DFT results

DFT-PBEsol gives Na2GeBr3Cl2I (space group Cm, no. 8) a theoretical band gap of 0.93 eV.

LAK gives Re3Ru (space group Imm2, no. 44) (under uniaxial strain of -3.6% in the [001] direction) a theoretical band gap of 0.00 eV.

TM gives CaLaZn (space group I4mm, no. 107) a theoretical band gap of 0.00 eV.

hybrid DFT (HSE06) predicts that GdVO4 (space group I41/amd) (-1.6% uniaxial strain along [001]) has a theoretical band gap of 4.49 eV.

In the lab, CaI2 (P-3m1) shows a band gap of 6.0 eV. HSEsol+SOC gives calcium diiodide (space group Pnma, no. 62) a theoretical band gap of 4.26 eV.

DFT (r2SCAN) predicts that Ga2AlAs3 (space group I-4m2) (-1.2% biaxial strain in the (001) plane) has a theoretical band gap of 1.44 eV.

HSE12s predicts that C16H4I4P4 (space group P-1, no. 2) (at p = 1.5 GPa) has a theoretical band gap of 1.44 eV.

DFT (LDA) predicts that Hg3ZnS2Te2 (space group P3m1) (+1.2% biaxial strain in the (0001) plane) has a theoretical band gap of 0.00 eV.

HSEsol gives Ti2Se3Te (space group P-6m2, no. 187) a theoretical band gap of 0.00 eV.

GLLB-SC gives SrTe3 (space group P-42_1m, no. 113) (at p = 1 GPa) a theoretical band gap of 1.24 eV.

DFT-PBEsol predicts that Au2CuSb4 (space group R-3m, no. 166) has a theoretical band gap of 0.00 eV.

hybrid DFT (HSE06) predicts that Ca3W2O7 (space group I4/mmm, no. 139) has a theoretical band gap of 0.00 eV.